First-principles data

When (cyclopentadienyl)tris(dimethylamido)hafnium adsorbed on a full inhibitor layer of 1,3-dimethylimidazol-2-ylidene (bound by IMe → C5H7N2* + ½ H2; 3.8 per nm²) on clean Ru(0001) surface (1.57 nm² cell) is calculated with r2SCAN+rVV10, the shortest intermolecular H···H contact (molecule to inhibitor) is 2.10 Å, the precursor Hf height above the top non-hydrogen atom of the undisturbed layer is 4.0 Å and the sum of the Bader net atomic charges over the adsorbed molecule is -0.02 e.

When bis(cyclopentadienyl)dimethylhafnium adsorbed on a full inhibitor layer of 3-hexyne (bound by hexyne → C6H9* + ½ H2; 3.4 per nm²) on clean W(110) surface (1.48 nm² cell) is calculated with r2SCAN+rVV10, the shortest intermolecular H···H contact (molecule to inhibitor) is 2.21 Å, the precursor Hf height above the top non-hydrogen atom of the undisturbed layer is 3.6 Å and the sum of the Bader net atomic charges over the adsorbed molecule is -0.01 e.

We ran r2SCAN+rVV10 on bis(ethylcyclopentadienyl)ruthenium adsorbed on a full inhibitor layer of butanethiol (bound by BuSH → C4H9S* + ½ H2; 6.1 per nm²) on clean Cu(111) surface (1.48 nm² cell) and found that its shortest intermolecular H···H contact (molecule to inhibitor) is 2.17 Å, its precursor Ru height above the top non-hydrogen atom of the undisturbed layer is 4.0 Å and its sum of the Bader net atomic charges over the adsorbed molecule is 0.00 e.

When bis(tert-butylimido)bis(dimethylamido)molybdenum adsorbed on a full inhibitor layer of butanethiol (bound by BuSH → C4H9S* + ½ H2; 5.9 per nm²), less one molecule per cell, on bare Mo(110) (1.54 nm² cell) is calculated with r2SCAN+rVV10 (remark: its electronic state is in doubt), the shortest intermolecular H···H contact (molecule to inhibitor) is 2.20 Å, the precursor Mo height above the top non-hydrogen atom of the undisturbed layer is 3.9 Å and the sum of the Bader net atomic charges over the adsorbed molecule is 0.02 e.

We ran r2SCAN+rVV10 on dicarbonyl(methylcyclopentadienyl)(nitrosyl)molybdenum adsorbed on a full inhibitor layer of acetylacetone (enol) (bound by Hacac + OH* → C5H7O2* + H2O; 3.6 per nm²), less one molecule per cell, on a-Al<sub>2</sub>O<sub>3</sub> with an OH site density of 7.2 sites/nm² (1.11 nm² cell) (remark: one patch of a glass that a learned potential made; the slab has a lower form) and found that its shortest intermolecular H···H contact (molecule to inhibitor) is 2.18 Å, its precursor Mo height above the top non-hydrogen atom of the undisturbed layer is 1.8 Å and its sum of the Bader net atomic charges over the adsorbed molecule is -0.01 e.

When bis(tert-butylimido)bis(dimethylamido)molybdenum adsorbed on a full inhibitor layer of aniline (bound by aniline → C6H6N* + ½ H2; 4.5 per nm²) on bare TiN(100) surface (1.78 nm² cell) is calculated with r2SCAN+rVV10 (remark: its electronic state is in doubt), the shortest intermolecular H···H contact (molecule to inhibitor) is 2.27 Å, the precursor Mo height above the top non-hydrogen atom of the undisturbed layer is 4.3 Å and the sum of the Bader net atomic charges over the adsorbed molecule is 0.01 e.

When tricarbonyl(trimethylenemethane)ruthenium adsorbed on a full inhibitor layer of butanethiol (bound by BuSH → C4H9S* + H*; 5.1 per nm²), less one molecule per cell, on bare (001) face of TiSi<sub>2</sub> in the C54 structure (Strukturbericht notation) (1.57 nm² cell) is calculated with r2SCAN+rVV10 (remark: the slab has a lower form), the shortest intermolecular H···H contact (molecule to inhibitor) is 2.27 Å, the precursor Ru height above the top non-hydrogen atom of the undisturbed layer is 0.8 Å and the sum of the Bader net atomic charges over the adsorbed molecule is -0.01 e.

When bis(ethylcyclopentadienyl)ruthenium adsorbed on a full inhibitor layer of pivalic acid (bound by tBuCOOH + OH* → C5H9O2* + H2O; 2.8 per nm²) on a-SiO<sub>2</sub> with an OH site density of 4.1 sites/nm² (1.45 nm² cell) is calculated with r2SCAN+rVV10 (remark: one patch of a glass that a learned potential made; the slab has a lower form), the shortest intermolecular H···H contact (molecule to inhibitor) is 2.19 Å, the precursor Ru height above the top non-hydrogen atom of the undisturbed layer is 0.9 Å and the sum of the Bader net atomic charges over the adsorbed molecule is 0.01 e.

We ran r2SCAN+rVV10 on (cyclopentadienyl)tris(dimethylamido)hafnium adsorbed on a full inhibitor layer of butanoic acid (bound by nPrCOOH + OH* → C4H7O2* + H2O; 5.0 per nm²) on amorphous HfO2 with 6.7 OH per nm² (1.19 nm² cell) (remark: one patch of a glass that a learned potential made) and found that its shortest intermolecular H···H contact (molecule to inhibitor) is 2.16 Å, its precursor Hf height above the top non-hydrogen atom of the undisturbed layer is 1.3 Å and its sum of the Bader net atomic charges over the adsorbed molecule is 0.01 e.

When tricarbonyl(trimethylenemethane)ruthenium adsorbed on a full inhibitor layer of acetylacetone (enol) (bound by Hacac + OH* → C5H7O2* + H2O; 3.0 per nm²) on hydroxylated monoclinic ZrO2(-111), with 4.5 bridging OH per nm² (1.33 nm² cell) is calculated with r2SCAN+rVV10, the shortest intermolecular H···H contact (molecule to inhibitor) is 2.18 Å, the precursor Ru height above the top non-hydrogen atom of the undisturbed layer is 2.6 Å and the sum of the Bader net atomic charges over the adsorbed molecule is -0.01 e.

We ran r2SCAN+rVV10 on tetrakis(dimethylamido)hafnium adsorbed on a full inhibitor layer of acetic acid (bound by AcOH → C2H3O2* + ½ H2; 6.8 per nm²) on bare Co(0001) (1.47 nm² cell) and found that its shortest intermolecular H···H contact (molecule to inhibitor) is 2.20 Å, its precursor Hf height above the top non-hydrogen atom of the undisturbed layer is 4.3 Å and its sum of the Bader net atomic charges over the adsorbed molecule is 0.01 e.

When tricarbonyl(trimethylenemethane)ruthenium adsorbed on a full inhibitor layer of butanoic acid (bound by nPrCOOH + NH2* → C4H7O2* + NH3; 4.3 per nm²) on amorphous Si3N4 with 4.3 NH2 and 4.3 NH per nm² (1.16 nm² cell) is calculated with r2SCAN+rVV10 (remark: one patch of a glass that a learned potential made; the slab has a lower form), the shortest intermolecular H···H contact (molecule to inhibitor) is 2.02 Å, the precursor Ru height above the top non-hydrogen atom of the undisturbed layer is 0.9 Å and the sum of the Bader net atomic charges over the adsorbed molecule is 0.00 e.